At the HSE06 hybrid DFT level, tetragonal Sr2SeF2 (I4/mmm) shows a formation energy of -3.30 eV atom⁻¹.
According to r2SCAN meta-GGA, triclinic Hg2SiSe2S2 (P1) has a formation energy of -0.42 eV atom⁻¹.
At the rSCAN level, Ta2AuGa (Cmm2) shows a formation energy of -0.11 eV atom⁻¹.
According to DFT-LDA, rhombohedral In2CdSiO6 (R-3) (remark: doubtful: it includes the strain energy of another functional's geometry) has a formation energy of -2.02 eV atom⁻¹.
At the DFT (PBEsol) level, monoclinic Mo2WC3 (Cm) shows a formation energy of -0.23 eV atom⁻¹.
According to HSE06 hybrid DFT, tetragonal Zn3Ag2Pt (P4/mmm) has a formation energy of -0.28 eV atom⁻¹.
According to SOGGA, tetragonal In4AuAgCa6 (I4/mmm) (remark: doubtful: it includes the strain energy of another functional's geometry) has a formation energy of -0.47 eV atom⁻¹.
At the DFT-LDA level, monoclinic Al2Ag2STeSe2 (C2) (remark: doubtful: it includes the strain energy of another functional's geometry) shows a formation energy of -0.53 eV atom⁻¹.
According to DFT (PBEsol), hexagonal BeNaAs (P63/mmc) has a formation energy of -0.37 eV atom⁻¹.
At the HSE06 hybrid DFT level, Nb2Ti2C3 (R3m) (remark: doubtful: it includes the strain energy of another functional's geometry) shows a formation energy of -0.78 eV atom⁻¹.
At the DFT (PBEsol) level, orthorhombic Al4Re3MnY2C2 (Fmmm) shows a formation energy of -0.29 eV atom⁻¹.
According to HSE06 hybrid DFT, monoclinic Tl2KRbBrCl3 (Pm) has a formation energy of -1.54 eV atom⁻¹.
According to PET-MAD-S 1.6+D3(BJ) (machine-learned potential), tetragonal Sr4Cl3FAt4 (I-42m) has a formation energy of -2.54 eV atom⁻¹.
According to revTPSS, trigonal Sc2MgC2 (P-3m1) (remark: doubtful: it includes the strain energy of another functional's geometry) has a formation energy of -0.26 eV atom⁻¹.
At the r²SCAN-L level, monoclinic AlGaSb2 (P21/m) shows a formation energy of -0.13 eV atom⁻¹.
At the vdW-DF level, rhombohedral Sc2TeS (R3m) shows a formation energy of -1.59 eV atom⁻¹.
At the DFT (PBEsol) level, orthorhombic V4GeSn3 (Amm2) shows a formation energy of 0.36 eV atom⁻¹.
According to PET-OMAD-S (machine-learned potential), LiAgAl2Se3Te (P1) has a formation energy of -0.72 eV atom⁻¹.
At the PET-MAD-S 1.6 (machine-learned potential) level, rhombohedral ThSrCl6 (R-3) shows a formation energy of -2.63 eV atom⁻¹.
According to r2SCAN meta-GGA, orthorhombic Sc2B3C (Imm2) has a formation energy of -0.84 eV atom⁻¹.
According to DFT (PBEsol), tetragonal InAuBaGe2 (I4mm) has a formation energy of -0.49 eV atom⁻¹.
According to r²SCAN+D3(BJ)-ATM, La2AgP2O (C2/m) has a formation energy of -1.90 eV atom⁻¹.
At the r²SCAN+SOC level, monoclinic Zn7S4TeSe2 (Cm) (remark: doubtful: it includes the strain energy of another functional's geometry) shows a formation energy of -0.86 eV atom⁻¹.
At the r²SCAN-L level, orthorhombic PdK2S2 (Cmc21) shows a formation energy of -1.03 eV atom⁻¹.
According to LAK, BaIr (R-3m) has a formation energy of -0.37 eV atom⁻¹.
According to MACE-MPA-0 (machine-learned potential), orthorhombic Ta2CaO6 (Imm2) has a formation energy of -3.13 eV atom⁻¹.
According to DFT (PBEsol), hexagonal SnZrHfC (P63mc) has a formation energy of -0.87 eV atom⁻¹.
At the DFT (PBEsol) level, trigonal Ga2Cu2ScCa (P-3m1) shows a formation energy of -0.47 eV atom⁻¹.
According to MACE-MPA-0 (machine-learned potential), monoclinic Sn2Ca4TeSe5 (C2/m) has a formation energy of -1.41 eV atom⁻¹.
According to PET-MAD-S 1.6 (machine-learned potential), tetragonal Al3CuRu2W2 (P4mm) has a formation energy of -0.01 eV atom⁻¹.
According to r²SCAN+D3(BJ), SrHOBr (P63mc) has a formation energy of -2.31 eV atom⁻¹.
According to DFT-LDA, CaMg3Ta2N6 (P1) (remark: doubtful: it includes the strain energy of another functional's geometry) has a formation energy of -1.62 eV atom⁻¹.